ordered Zr0.5Ti0.5Cl4 (P2), +0.5% biaxial strain in the (001) plane by r2SCAN (remark: doubtful) -> m_e* 5.59 m₀